compound, symmetry, case, theory, remark, result
monoclinic ZrO2, P21/c, "Cl on O's site next to Nb on Zr's site, charge +1, spin 1/2, on the O site with 3 Zr at a mean 2.09 Å, about C1 symmetry, nucleus: Zr with 7 O at 2.04 to 2.26 Å, 3.35 Å from the atom with the most spin", PBEsol on HSE06 geometries, not checked against measurements, quadrupole coupling eQVzz/h of ⁹¹Zr -28.5 MHz
a free-standing (111) film of 6 cation layers cut from polar orthorhombic (Pca21) ZrO2, -, "polar axis c, 1×2 cell, with 2 × (OH⁻ added on the positive face and H⁺ added on the negative face), doped with 1 Si for Zr per 92 Å² cell, dopants in the middle layers", r²SCAN+rVV10, not checked against measurements, mean effective coordination number of Si 4.3; mean bond length of Si 1.736 Å; mean Bader charge of Si 3.18 e; mean change in the bond vectors far from the dopants 0.05 Å